Relaxed structures from a DFT study of the Ir2Si-terminated MnP-type IrSi(101) / 7.3 O atoms per nm² / Ir2Si-terminated MnP-type IrSi(101) junction

They can include metastable forms and reference structures, such as a clean host or a free molecule. Learned potentials proposed many of the starting structures, and made any amorphous part.

The stack (Ir72O6Si72), relaxed in r2SCAN under constraints:
150
Lattice="8.978 0 0 -3.537 9.0969 0 0 0 38" pbc="T T F"
Ir 0.856 2.078 6.511
Ir 5.336 2.075 6.5
Ir -0.323 5.111 6.511
Ir 4.157 5.107 6.5
Ir -1.502 8.143 6.511
Ir 2.978 8.139 6.5
Si 7.606 2.957 6.714
Si 6.427 5.989 6.714
Si 5.248 9.022 6.714
Si 3.153 1.226 7.238
Si 1.974 4.258 7.238
Si 0.795 7.29 7.238
Si 5.537 0.408 8.221
Si 4.358 3.44 8.221
Si 3.179 6.472 8.221
Si -0.095 1.709 8.745
Si -1.274 4.741 8.745
Si -2.452 7.773 8.745
Ir 6.655 2.587 8.947
Ir 5.476 5.62 8.947
Ir 4.297 8.652 8.947
Ir 2.175 2.591 8.959
Ir 0.996 5.623 8.959
Ir -0.183 8.656 8.959
Ir 0.958 0.372 10.652
Ir 5.456 0.376 10.664
Ir -0.221 3.405 10.652
Ir 4.277 3.408 10.664
Ir -1.4 6.437 10.652
Ir 3.098 6.441 10.664
Si 3.227 1.255 10.866
Si 2.048 4.287 10.866
Si 0.869 7.319 10.866
Si 6.574 2.556 11.39
Si 5.395 5.588 11.39
Si 4.216 8.62 11.39
Si -1.231 4.767 12.331
Si -0.004 1.745 12.394
Si -2.347 7.797 12.41
Si 2.187 6.071 12.84
Si 4.475 0.014 12.915
Si 3.26 3.009 12.853
Ir 1.064 3.976 13.051
Ir 5.57 3.957 13.103
Ir -0.029 6.926 13.052
Ir 4.482 6.916 13.115
Ir 2.21 0.837 13.17
Ir 6.762 0.901 13.16
Ir 2.154 7.661 14.737
Ir -0.11 1.895 14.843
Ir 4.245 1.857 14.821
Ir 3.226 4.714 14.771
Ir -1.203 4.864 14.761
Ir -2.325 7.528 14.892
Si 4.425 8.574 14.916
Si 6.498 2.769 14.967
Si 5.382 5.507 15.161
Si 1.042 3.981 15.421
Si 0.019 6.876 15.433
Si 2.021 0.815 15.637
Ir 6.504 0.822 16.23
Si 0.881 9.091 16.32
Si 2.399 6.104 16.484
Si 3.327 3.108 16.561
Ir 0.026 0.009 16.994
Ir 7.543 3.243 17.037
Ir 6.539 5.7 17.171
Ir -0.999 8.062 17.249
Ir 1.164 2.492 17.31
Ir 0.286 5.345 17.262
O 3.405 6.535 17.659
O 4.316 3.397 17.793
Si 4.876 7.087 18.055
Si 7.254 1.362 18.395
Si 5.762 3.736 18.437
Si 2.122 0.86 18.888
Si 0.434 7.071 18.938
Si 1.481 4.149 19.017
O 1.823 7.824 19.243
O 3.622 1.345 19.329
O 5.935 2.217 19.407
O 2.895 4.693 19.513
Ir 4.908 8.888 19.768
Ir 5.932 5.653 19.877
Ir -0.37 5.116 20.013
Ir -1.456 7.836 20.014
Ir 0.508 2.306 20.058
Si 4.676 1.706 20.484
Si 2.799 8.135 20.508
Si 3.813 4.945 20.828
Si 5.066 7.182 21.533
Si 7.66 1.27 21.601
Si 6.234 4.096 21.609
Si 1.834 2.481 22.02
Si 0.757 5.565 21.998
Si -0.335 8.5 21.985
Ir 0.895 0.18 22.125
Ir 5.392 0.345 22.214
Ir 4.156 3.098 22.245
Ir -1.643 6.303 22.245
Ir -0.623 3.45 22.308
Ir 2.858 6.578 22.289
Ir 2.923 1.086 23.937
Ir 1.732 4.182 23.872
Ir 0.539 7.215 23.93
Ir 7.535 1.036 23.956
Ir 6.156 4.287 23.996
Ir 5.083 7.205 23.968
Si 3.943 5.068 24.124
Si 5.287 2.023 24.194
Si 2.84 8.083 24.224
Si 0.786 0.284 24.653
Si -0.47 3.314 24.683
Si -1.609 6.365 24.689
Si 1.948 2.502 25.661
Si 0.769 5.534 25.661
Si -0.41 8.567 25.661
Si 6.473 0.771 26.186
Si 5.294 3.803 26.186
Si 4.115 6.835 26.186
Ir 4.244 1.649 26.388
Ir -0.235 1.653 26.399
Ir -1.414 4.685 26.399
Ir 3.065 4.682 26.388
Ir -2.593 7.718 26.399
Ir 1.886 7.714 26.388
Ir 1.867 2.47 28.104
Ir 6.346 2.467 28.093
Ir 0.688 5.503 28.104
Ir 5.167 5.499 28.093
Ir -0.491 8.535 28.104
Ir 3.988 8.531 28.093
Si 0.817 0.317 28.306
Si -0.362 3.349 28.306
Si -1.541 6.381 28.306
Si 4.163 1.618 28.831
Si 2.984 4.65 28.831
Si 1.805 7.683 28.831
Si 6.547 0.8 29.813
Si 5.368 3.832 29.813
Si 4.19 6.864 29.813
Si 0.916 2.101 30.338
Si -0.263 5.133 30.338
Si -1.442 8.165 30.338
Ir 7.665 2.979 30.54
Ir 6.486 6.012 30.54
Ir 5.307 9.044 30.54
Ir 3.185 2.983 30.552
Ir 2.006 6.015 30.552
Ir 0.827 9.048 30.552

The stack (Ir72O6Si72), relaxed in r2SCAN under constraints:
150
Lattice="8.978 0 0 -3.537 9.0969 0 0 0 38" pbc="T T F"
Ir 0.856 2.078 6.511
Ir 5.336 2.075 6.5
Ir -0.323 5.111 6.511
Ir 4.157 5.107 6.5
Ir -1.502 8.143 6.511
Ir 2.978 8.139 6.5
Si 7.606 2.957 6.714
Si 6.427 5.989 6.714
Si 5.248 9.022 6.714
Si 3.153 1.226 7.238
Si 1.974 4.258 7.238
Si 0.795 7.29 7.238
Si 5.537 0.408 8.221
Si 4.358 3.44 8.221
Si 3.179 6.472 8.221
Si -0.095 1.709 8.745
Si -1.274 4.741 8.745
Si -2.452 7.773 8.745
Ir 6.655 2.587 8.947
Ir 5.476 5.62 8.947
Ir 4.297 8.652 8.947
Ir 2.175 2.591 8.959
Ir 0.996 5.623 8.959
Ir -0.183 8.656 8.959
Ir 0.958 0.372 10.652
Ir 5.456 0.376 10.664
Ir -0.221 3.405 10.652
Ir 4.277 3.408 10.664
Ir -1.4 6.437 10.652
Ir 3.098 6.441 10.664
Si 3.227 1.255 10.866
Si 2.048 4.287 10.866
Si 0.869 7.319 10.866
Si 6.574 2.556 11.39
Si 5.395 5.588 11.39
Si 4.216 8.62 11.39
Si -1.232 4.767 12.331
Si -0.003 1.745 12.394
Si -2.347 7.797 12.409
Si 2.187 6.071 12.84
Si 4.476 0.013 12.914
Si 3.259 3.009 12.853
Ir 1.063 3.977 13.051
Ir 5.57 3.957 13.103
Ir -0.029 6.927 13.052
Ir 4.482 6.916 13.115
Ir 2.211 0.834 13.17
Ir 6.763 0.9 13.16
Ir 2.155 7.661 14.738
Ir -0.109 1.894 14.842
Ir 4.245 1.856 14.819
Ir 3.226 4.714 14.77
Ir -1.202 4.865 14.762
Ir -2.325 7.528 14.892
Si 4.425 8.574 14.916
Si 6.499 2.769 14.966
Si 5.382 5.507 15.161
Si 1.042 3.981 15.421
Si 0.02 6.876 15.434
Si 2.022 0.815 15.637
Ir 6.505 0.821 16.229
Si 0.881 9.091 16.319
Si 2.4 6.104 16.484
Si 3.328 3.107 16.56
Ir 0.026 0.008 16.995
Ir 7.544 3.243 17.036
Ir 6.539 5.699 17.17
Ir -0.998 8.062 17.249
Ir 1.165 2.491 17.309
Ir 0.287 5.345 17.262
O 3.406 6.535 17.66
O 4.317 3.396 17.792
Si 4.877 7.086 18.056
Si 7.254 1.362 18.394
Si 5.763 3.735 18.435
Si 2.122 0.86 18.889
Si 0.434 7.071 18.939
Si 1.484 4.149 19.015
O 1.823 7.825 19.243
O 3.623 1.344 19.329
O 5.936 2.216 19.407
O 2.897 4.692 19.512
Ir 4.909 8.89 19.768
Ir 5.935 5.652 19.877
Ir -0.367 5.115 20.013
Ir -1.456 7.836 20.013
Ir 0.51 2.307 20.058
Si 4.677 1.706 20.483
Si 2.801 8.135 20.507
Si 3.816 4.944 20.827
Si 5.068 7.182 21.531
Si 7.659 1.269 21.6
Si 6.236 4.095 21.609
Si 1.836 2.481 22.02
Si 0.76 5.564 21.997
Si -0.335 8.498 21.985
Ir 0.896 0.181 22.126
Ir 5.393 0.345 22.214
Ir 4.157 3.097 22.245
Ir -1.641 6.301 22.245
Ir -0.621 3.448 22.308
Ir 2.86 6.578 22.288
Ir 2.924 1.085 23.936
Ir 1.733 4.182 23.872
Ir 0.541 7.213 23.929
Ir 7.537 1.036 23.956
Ir 6.158 4.286 23.996
Ir 5.085 7.205 23.967
Si 3.945 5.067 24.124
Si 5.288 2.023 24.194
Si 2.842 8.082 24.223
Si 0.788 0.283 24.652
Si -0.468 3.313 24.682
Si -1.607 6.364 24.688
Si 1.949 2.501 25.661
Si 0.77 5.533 25.661
Si -0.409 8.565 25.661
Si 6.475 0.77 26.185
Si 5.296 3.802 26.185
Si 4.117 6.834 26.185
Ir 4.246 1.648 26.387
Ir -0.234 1.652 26.399
Ir -1.413 4.684 26.399
Ir 3.067 4.681 26.387
Ir -2.592 7.717 26.399
Ir 1.888 7.713 26.387
Ir 1.868 2.469 28.104
Ir 6.348 2.466 28.092
Ir 0.689 5.502 28.104
Ir 5.169 5.498 28.092
Ir -0.49 8.534 28.104
Ir 3.99 8.53 28.092
Si 0.819 0.316 28.306
Si -0.36 3.348 28.306
Si -1.539 6.38 28.306
Si 4.165 1.617 28.83
Si 2.986 4.649 28.83
Si 1.807 7.681 28.83
Si 6.549 0.799 29.813
Si 5.37 3.831 29.813
Si 4.191 6.863 29.813
Si 0.917 2.1 30.338
Si -0.262 5.132 30.338
Si -1.441 8.164 30.338
Ir 7.666 2.978 30.54
Ir 6.488 6.011 30.54
Ir 5.309 9.043 30.54
Ir 3.187 2.982 30.551
Ir 2.008 6.014 30.551
Ir 0.829 9.047 30.551

The stack (Ir72O6Si72), relaxed in r2SCAN under constraints:
150
Lattice="8.978 0 0 -3.537 9.0969 0 0 0 38" pbc="T T F"
Ir 0.856 2.078 6.511
Ir 5.336 2.075 6.5
Ir -0.323 5.111 6.511
Ir 4.157 5.107 6.5
Ir -1.502 8.143 6.511
Ir 2.978 8.139 6.5
Si 7.606 2.957 6.714
Si 6.427 5.989 6.714
Si 5.248 9.022 6.714
Si 3.153 1.226 7.238
Si 1.974 4.258 7.238
Si 0.795 7.29 7.238
Si 5.537 0.408 8.221
Si 4.358 3.44 8.221
Si 3.179 6.472 8.221
Si -0.095 1.709 8.745
Si -1.274 4.741 8.745
Si -2.452 7.773 8.745
Ir 6.655 2.587 8.947
Ir 5.476 5.62 8.947
Ir 4.297 8.652 8.947
Ir 2.175 2.591 8.959
Ir 0.996 5.623 8.959
Ir -0.183 8.656 8.959
Ir 0.958 0.372 10.652
Ir 5.456 0.376 10.664
Ir -0.221 3.405 10.652
Ir 4.277 3.408 10.664
Ir -1.4 6.437 10.652
Ir 3.098 6.441 10.664
Si 3.227 1.255 10.866
Si 2.048 4.287 10.866
Si 0.869 7.319 10.866
Si 6.574 2.556 11.39
Si 5.395 5.588 11.39
Si 4.216 8.62 11.39
Si -2.419 7.798 12.349
Si 0.03 1.737 12.375
Si -1.18 4.787 12.38
Si 1.034 9.096 12.836
Si 3.303 3.015 12.927
Si 2.057 6.069 12.868
Ir 2.342 0.797 13.06
Ir 6.856 0.833 13.117
Ir 1.06 3.887 13.139
Ir 5.575 3.929 13.146
Ir -0.154 7.049 13.081
Ir 4.372 7.011 13.124
Ir 4.542 1.54 14.742
Ir 0.104 1.528 14.804
Ir -1.287 4.902 14.784
Ir 3.069 4.898 14.838
Ir 1.986 7.788 14.815
Ir -2.397 7.887 14.825
Si 6.859 2.501 14.89
Si 5.312 5.802 14.94
Si 4.156 8.598 15.109
Si 2.394 0.806 15.456
Si -0.188 6.995 15.508
Si 0.875 3.853 15.556
Ir 5.391 3.825 16.133
Si 3.306 3.021 16.303
Si 4.633 0.014 16.564
Si 2.11 6.165 16.553
Ir 6.235 6.335 17.047
Ir 7.819 2.77 17.086
Ir 5.286 8.907 17.098
Ir 1.414 2.063 17.235
Ir -0.029 5.384 17.264
Ir -1.024 8.389 17.343
O 5.509 0.519 17.826
O 3.037 6.595 17.805
Si 7.036 0.936 18.121
Si 6.432 4.233 18.162
Si 4.475 7.06 18.368
Si 1.417 4.012 18.694
Si 2.393 1.024 19.139
O 2.889 4.467 19.225
Si -0.02 6.981 19.154
O 1.435 7.583 19.525
O 3.823 1.636 19.595
Ir 5.912 5.709 19.858
Ir 4.576 8.963 19.884
Ir 0.501 2.259 19.987
Ir -0.413 4.79 20.011
Ir -1.814 8.138 20.11
Si 3.761 4.968 20.516
O 6.057 2.384 20.577
Si 2.53 8.023 20.631
Si 4.501 1.794 21.058
Si 7.169 1.337 21.526
Si 6.147 3.945 21.488
Si 5.123 7.276 21.611
Si 1.7 2.603 22
Si 0.7 5.454 21.999
Si -0.691 8.464 22.127
Ir -1.637 6.153 22.186
Ir 0.53 0.479 22.254
Ir -0.604 3.325 22.303
Ir 2.859 6.362 22.29
Ir 5.095 0.041 22.432
Ir 3.794 3.546 22.367
Ir 2.716 1.158 23.954
Ir 7.221 1.221 23.988
Ir 6.092 4.123 23.984
Ir 1.576 4.202 24.007
Ir 0.41 7.078 23.975
Ir 5.029 7.156 23.974
Si 4.98 2.005 24.156
Si 2.785 8.069 24.249
Si 3.896 5.067 24.271
Si 0.544 0.274 24.69
Si -0.581 3.321 24.733
Si -1.745 6.318 24.692
Si 1.801 2.492 25.702
Si 0.622 5.524 25.702
Si -0.557 8.556 25.702
Si 6.326 0.76 26.227
Si 5.147 3.793 26.227
Si 3.968 6.825 26.227
Ir -0.382 1.643 26.441
Ir 4.097 1.639 26.429
Ir -1.561 4.675 26.441
Ir 2.918 4.671 26.429
Ir -2.74 7.707 26.441
Ir 1.739 7.704 26.429
Ir 1.72 2.46 28.145
Ir 6.199 2.456 28.134
Ir 0.541 5.492 28.145
Ir 5.02 5.489 28.134
Ir -0.638 8.525 28.145
Ir 3.841 8.521 28.134
Si 0.67 0.307 28.347
Si -0.509 3.339 28.347
Si -1.688 6.371 28.347
Si 4.016 1.608 28.872
Si 2.837 4.64 28.872
Si 1.658 7.672 28.872
Si 6.401 0.789 29.854
Si 5.222 3.822 29.854
Si 4.043 6.854 29.854
Si 0.769 2.09 30.379
Si -0.41 5.123 30.379
Si -1.589 8.155 30.379
Ir 3.038 2.973 30.593
Ir 7.518 2.969 30.581
Ir 1.859 6.005 30.593
Ir 6.339 6.001 30.581
Ir 0.68 9.037 30.593
Ir 5.16 9.034 30.581

The stack (Ir72O6Si72), relaxed in r2SCAN under constraints:
150
Lattice="8.978 0 0 -3.537 9.0969 0 0 0 38" pbc="T T F"
Ir 0.856 2.078 6.511
Ir 5.336 2.075 6.5
Ir -0.323 5.111 6.511
Ir 4.157 5.107 6.5
Ir -1.502 8.143 6.511
Ir 2.978 8.139 6.5
Si 7.606 2.957 6.714
Si 6.427 5.989 6.714
Si 5.248 9.022 6.714
Si 3.153 1.226 7.238
Si 1.974 4.258 7.238
Si 0.795 7.29 7.238
Si 5.537 0.408 8.221
Si 4.358 3.44 8.221
Si 3.179 6.472 8.221
Si -0.095 1.709 8.745
Si -1.274 4.741 8.745
Si -2.452 7.773 8.745
Ir 6.655 2.587 8.947
Ir 5.476 5.62 8.947
Ir 4.297 8.652 8.947
Ir 2.175 2.591 8.959
Ir 0.996 5.623 8.959
Ir -0.183 8.656 8.959
Ir 0.958 0.372 10.652
Ir 5.456 0.376 10.664
Ir -0.221 3.405 10.652
Ir 4.277 3.408 10.664
Ir -1.4 6.437 10.652
Ir 3.098 6.441 10.664
Si 3.227 1.255 10.866
Si 2.048 4.287 10.866
Si 0.869 7.319 10.866
Si 6.574 2.556 11.39
Si 5.395 5.588 11.39
Si 4.216 8.62 11.39
Si 0.016 1.731 12.373
Si -1.178 4.785 12.377
Si -2.418 7.802 12.358
Si 1.028 9.094 12.84
Si 3.317 3.02 12.925
Si 2.059 6.072 12.863
Ir 2.341 0.818 13.061
Ir 6.849 0.826 13.112
Ir 1.067 3.874 13.124
Ir 5.579 3.927 13.148
Ir -0.157 7.044 13.088
Ir 4.38 7.019 13.122
Ir 0.086 1.516 14.803
Ir 4.559 1.532 14.757
Ir -1.279 4.877 14.78
Ir 3.088 4.901 14.806
Ir 1.995 7.784 14.81
Ir -2.414 7.906 14.84
Si 6.849 2.474 14.914
Si 5.335 5.798 14.927
Si 4.158 8.605 15.161
Si 2.398 0.828 15.445
Si 0.891 3.868 15.522
Si -0.189 6.97 15.515
Ir 5.408 3.831 16.151
Si 3.319 3.034 16.281
Si 2.068 6.131 16.512
Si 1.127 9.091 16.587
Ir 6.219 6.359 17.041
Ir 7.792 2.681 17.11
Ir 1.385 2.117 17.171
Ir 5.201 9.001 17.201
Ir -0.045 5.322 17.285
Ir -1.042 8.401 17.27
O 2.975 6.546 17.774
O 5.554 0.383 17.871
Si 6.506 4.284 18.164
Si 4.414 7.032 18.272
Si 6.894 1.074 18.479
Si 1.382 3.978 18.746
Si 2.476 1.084 18.965
O 2.862 4.459 19.224
Si 0.025 6.888 19.158
O 3.879 1.807 19.267
O 1.473 7.428 19.646
Ir 5.884 5.814 19.839
O 6.258 1.941 19.883
Ir 4.653 8.735 19.925
Ir 0.583 2.127 19.959
Ir -0.51 4.686 20.037
Ir -1.648 8.235 19.97
Si 3.794 4.872 20.495
Si 4.736 1.864 20.616
Si 2.475 7.896 20.846
Si 7.214 1.196 21.42
Si 6.37 4.203 21.616
Si 4.891 7.127 21.643
Si 1.817 2.459 21.976
Si 0.569 5.333 22.047
Si -0.562 8.595 21.995
Ir 0.636 0.272 22.22
Ir 4.061 3.326 22.249
Ir -1.737 6.463 22.184
Ir 5.098 0.409 22.336
Ir -0.605 3.043 22.279
Ir 2.839 6.059 22.322
Ir 1.613 4.035 23.944
Ir 0.448 7.107 23.898
Ir 7.326 0.972 23.983
Ir 2.784 1.093 23.967
Ir 6.145 4.217 23.979
Ir 4.958 7.124 24
Si 5.151 1.998 24.23
Si 3.896 4.959 24.241
Si 2.703 7.966 24.15
Si 0.636 0.222 24.68
Si -0.573 3.217 24.694
Si -1.704 6.297 24.678
Si 1.838 2.424 25.678
Si 0.659 5.456 25.678
Si -0.52 8.488 25.678
Si 6.363 0.692 26.203
Si 5.184 3.725 26.203
Si 4.005 6.757 26.203
Ir -0.346 1.575 26.417
Ir 4.134 1.571 26.405
Ir -1.525 4.607 26.417
Ir 2.955 4.603 26.405
Ir -2.704 7.639 26.417
Ir 1.776 7.636 26.405
Ir 1.756 2.392 28.121
Ir 6.236 2.388 28.11
Ir 0.577 5.424 28.121
Ir 5.057 5.421 28.11
Ir -0.602 8.457 28.121
Ir 3.878 8.453 28.11
Si 0.707 0.239 28.323
Si -0.472 3.271 28.323
Si -1.651 6.303 28.323
Si 4.053 1.54 28.848
Si 2.874 4.572 28.848
Si 1.695 7.604 28.848
Si 6.437 0.721 29.83
Si 5.258 3.754 29.83
Si 4.079 6.786 29.83
Si 0.805 2.022 30.355
Si -0.374 5.055 30.355
Si -1.553 8.087 30.355
Ir 3.075 2.905 30.569
Ir 7.555 2.901 30.557
Ir 1.896 5.937 30.569
Ir 6.376 5.933 30.557
Ir 0.717 8.969 30.569
Ir 5.197 8.966 30.557

The stack (Ir72O6Si72), relaxed in r2SCAN under constraints:
150
Lattice="8.978 0 0 -3.537 9.0969 0 0 0 38" pbc="T T F"
Ir 0.856 2.078 6.511
Ir 5.336 2.075 6.5
Ir -0.323 5.111 6.511
Ir 4.157 5.107 6.5
Ir -1.502 8.143 6.511
Ir 2.978 8.139 6.5
Si 7.606 2.957 6.714
Si 6.427 5.989 6.714
Si 5.248 9.022 6.714
Si 3.153 1.226 7.238
Si 1.974 4.258 7.238
Si 0.795 7.29 7.238
Si 5.537 0.408 8.221
Si 4.358 3.44 8.221
Si 3.179 6.472 8.221
Si -0.095 1.709 8.745
Si -1.274 4.741 8.745
Si -2.452 7.773 8.745
Ir 6.655 2.587 8.947
Ir 5.476 5.62 8.947
Ir 4.297 8.652 8.947
Ir 2.175 2.591 8.959
Ir 0.996 5.623 8.959
Ir -0.183 8.656 8.959
Ir 0.958 0.372 10.652
Ir 5.456 0.376 10.664
Ir -0.221 3.405 10.652
Ir 4.277 3.408 10.664
Ir -1.4 6.437 10.652
Ir 3.098 6.441 10.664
Si 3.227 1.255 10.866
Si 2.048 4.287 10.866
Si 0.869 7.319 10.866
Si 6.574 2.556 11.39
Si 5.395 5.588 11.39
Si 4.216 8.62 11.39
Si -2.414 7.798 12.347
Si 0.018 1.732 12.385
Si -1.181 4.785 12.394
Si 4.557 0.02 12.83
Si 3.307 3.015 12.917
Si 2.067 6.052 12.863
Ir 2.328 0.816 13.071
Ir 6.847 0.853 13.1
Ir 1.055 3.861 13.143
Ir -0.132 7.044 13.054
Ir 4.398 6.976 13.121
Ir 5.567 3.957 13.162
Ir 0.051 1.491 14.83
Ir 4.529 1.558 14.751
Ir 3.077 4.851 14.829
Ir -1.295 4.96 14.824
Ir -2.361 7.823 14.823
Ir 2.021 7.821 14.757
Si 6.821 2.54 14.897
Si 5.301 5.78 15
Si 4.189 8.579 15.095
Si -0.118 7.023 15.442
Si 2.38 0.785 15.48
Si 0.847 3.863 15.562
Ir 5.335 3.813 16.233
Si 3.251 2.996 16.327
Si 2.154 6.182 16.477
Si 4.735 0.054 16.563
Ir -1.169 3.018 17.029
Ir 6.278 6.223 17.122
Ir 5.403 8.773 17.058
Ir 1.325 2.05 17.218
Ir 0.036 5.495 17.263
Ir -0.912 8.32 17.304
O 3.058 6.585 17.749
O 5.735 0.511 17.75
Si 7.257 1.028 18.043
Si 4.469 7.065 18.328
Si 6.146 3.861 18.437
Si 1.371 4.018 18.687
Si 0.32 7.089 19.046
Si 2.179 0.98 19.153
O 2.866 4.451 19.196
O 3.634 1.644 19.371
O 5.878 2.609 19.535
O 1.714 7.681 19.554
Ir 5.888 5.789 19.814
Ir 4.778 8.923 19.86
Ir -0.41 5.015 19.96
Ir -1.526 7.982 20.036
Ir 0.435 2.353 20.068
Si 4.681 2.014 20.516
Si 3.742 4.947 20.485
Si 2.653 8.131 20.8
Si 7.503 1.333 21.58
Si 6.161 4.239 21.61
Si 5.004 7.214 21.578
Si 1.728 2.565 22.041
Si 0.687 5.546 21.96
Si -0.407 8.628 21.987
Ir 0.787 0.249 22.169
Ir 5.23 0.617 22.243
Ir -1.687 6.367 22.24
Ir 3.997 3.409 22.278
Ir -0.717 3.505 22.279
Ir 2.91 6.24 22.271
Ir 2.834 1.174 23.944
Ir 1.614 4.215 23.929
Ir 0.502 7.275 23.882
Ir 7.429 1.136 23.956
Ir 6.096 4.354 24.011
Ir 5.001 7.236 23.978
Si 2.761 8.128 24.133
Si 5.183 2.126 24.213
Si 3.879 5.107 24.226
Si 0.681 0.35 24.655
Si -0.553 3.376 24.691
Si -1.666 6.432 24.688
Si 1.867 2.566 25.667
Si 0.688 5.598 25.667
Si -0.491 8.63 25.667
Si 6.392 0.835 26.192
Si 5.213 3.867 26.192
Si 4.034 6.899 26.192
Ir -0.316 1.717 26.405
Ir 4.163 1.713 26.394
Ir -1.495 4.749 26.405
Ir 2.984 4.746 26.394
Ir -2.674 7.782 26.405
Ir 1.805 7.778 26.394
Ir 1.786 2.534 28.11
Ir 6.265 2.531 28.099
Ir 0.607 5.567 28.11
Ir 5.086 5.563 28.099
Ir -0.572 8.599 28.11
Ir 3.907 8.595 28.099
Si 0.736 0.381 28.312
Si -0.443 3.413 28.312
Si -1.622 6.445 28.312
Si 4.082 1.682 28.837
Si 2.903 4.714 28.837
Si 1.724 7.746 28.837
Si 6.466 0.863 29.819
Si 5.287 3.896 29.819
Si 4.108 6.928 29.819
Si 0.835 2.164 30.344
Si -0.344 5.197 30.344
Si -1.523 8.229 30.344
Ir 8.763 0.011 30.546
Ir 7.584 3.043 30.546
Ir 6.405 6.076 30.546
Ir 4.283 0.015 30.558
Ir 3.104 3.047 30.558
Ir 1.925 6.079 30.558

The stack (Ir71O6Si71), relaxed in r2SCAN under constraints:
148
Lattice="8.978 0 0 -3.537 9.0969 0 0 0 38" pbc="T T F"
Ir 0.856 2.078 6.511
Ir 5.336 2.075 6.5
Ir -0.323 5.111 6.511
Ir 4.157 5.107 6.5
Ir -1.502 8.143 6.511
Ir 2.978 8.139 6.5
Si 7.606 2.957 6.714
Si 6.427 5.989 6.714
Si 5.248 9.022 6.714
Si 3.153 1.226 7.238
Si 1.974 4.258 7.238
Si 0.795 7.29 7.238
Si 5.537 0.408 8.221
Si 4.358 3.44 8.221
Si 3.179 6.472 8.221
Si -0.095 1.709 8.745
Si -1.274 4.741 8.745
Si -2.452 7.773 8.745
Ir 6.655 2.587 8.947
Ir 5.476 5.62 8.947
Ir 4.297 8.652 8.947
Ir 2.175 2.591 8.959
Ir 0.996 5.623 8.959
Ir -0.183 8.656 8.959
Ir 0.958 0.372 10.652
Ir 5.456 0.376 10.664
Ir -0.221 3.405 10.652
Ir 4.277 3.408 10.664
Ir -1.4 6.437 10.652
Ir 3.098 6.441 10.664
Si 3.227 1.255 10.866
Si 2.048 4.287 10.866
Si 0.869 7.319 10.866
Si 6.574 2.556 11.39
Si 5.395 5.588 11.39
Si 4.216 8.62 11.39
Si 0.021 1.746 12.388
Si -1.164 4.791 12.383
Si -2.415 7.779 12.401
Si 4.517 0.036 12.814
Si 3.315 2.969 12.864
Si 2.114 6.115 12.947
Ir 2.256 0.761 13.103
Ir 6.827 0.921 13.105
Ir 1.078 3.923 13.106
Ir 5.661 3.959 13.111
Ir 4.416 6.926 13.132
Ir -0.134 7.042 13.081
Ir 4.463 1.72 14.622
Ir 2.043 7.946 14.648
Ir 3.308 4.569 14.736
Ir 0.077 1.628 14.832
Ir -1.151 5.018 14.808
Ir -2.497 7.686 14.91
Si 6.673 2.589 14.975
Si 4.226 8.656 14.995
Si 5.412 5.504 15.094
Si 2.439 0.75 15.537
Si 1.085 3.892 15.508
Si -0.017 7.209 15.546
Si 2.397 6.187 16.244
Si 3.492 2.965 16.438
Ir -1.22 3.165 16.917
Ir 8.532 0.153 17.085
Ir 0.29 5.454 17.144
Ir 6.567 5.709 17.1
Ir 1.387 2.155 17.193
Ir -1.337 8.226 17.28
O 3.394 6.504 17.491
O 4.475 3.233 17.678
Si 4.848 7.071 17.948
Si 5.892 3.729 18.26
Si 7.581 1.644 18.652
Si 1.515 4.075 18.732
Si 0.405 7.269 18.688
Si 2.282 0.84 19.036
O 1.822 7.947 19.086
O 3.799 1.324 19.311
O 2.921 4.591 19.337
O 6.085 2.234 19.352
Ir -0.287 5.213 19.813
Ir 5.957 5.632 19.78
Ir 4.936 8.787 19.785
Ir 0.596 2.275 19.944
Ir -1.411 7.806 20.019
Si 2.786 8.095 20.402
Si 4.836 1.712 20.459
Si 3.819 4.897 20.661
Si 6.283 4.089 21.519
Si 5.102 7.099 21.481
Si 7.762 1.235 21.562
Si 0.802 5.537 21.832
Si 1.866 2.448 22.011
Si -0.26 8.476 21.951
Ir 0.948 0.136 22.101
Ir 5.463 0.304 22.171
Ir 4.201 3.1 22.173
Ir -0.548 3.464 22.202
Ir -1.585 6.23 22.16
Ir 2.885 6.526 22.171
Ir 1.772 4.192 23.799
Ir 7.59 1.005 23.901
Ir 2.987 1.056 23.869
Ir 6.21 4.247 23.924
Ir 5.133 7.14 23.89
Ir 0.601 7.155 23.858
Si 5.343 1.996 24.125
Si 3.994 5.027 24.058
Si 2.901 8.033 24.142
Si 0.842 0.249 24.594
Si -0.418 3.285 24.594
Si -1.552 6.326 24.617
Si 2.002 2.467 25.59
Si 0.823 5.5 25.59
Si -0.356 8.532 25.59
Si 6.527 0.736 26.115
Si 5.348 3.768 26.115
Si 4.169 6.801 26.115
Ir -0.181 1.619 26.328
Ir 4.299 1.615 26.317
Ir 3.12 4.647 26.317
Ir -1.36 4.651 26.328
Ir -2.539 7.683 26.328
Ir 1.941 7.68 26.317
Ir 1.921 2.436 28.033
Ir 6.4 2.432 28.022
Ir 0.742 5.468 28.033
Ir 5.221 5.465 28.022
Ir -0.437 8.501 28.033
Ir 4.043 8.497 28.022
Si 0.871 0.282 28.235
Si -0.308 3.315 28.235
Si -1.487 6.347 28.235
Si 4.217 1.583 28.76
Si 3.038 4.616 28.76
Si 1.859 7.648 28.76
Si 6.602 0.765 29.742
Si 5.423 3.797 29.742
Si 4.244 6.83 29.742
Si 0.97 2.066 30.267
Si -0.209 5.098 30.267
Si -1.388 8.131 30.267
Ir 3.24 2.949 30.481
Ir 7.719 2.945 30.469
Ir 2.061 5.981 30.481
Ir 6.54 5.977 30.469
Ir 0.882 9.013 30.481
Ir 5.361 9.01 30.469
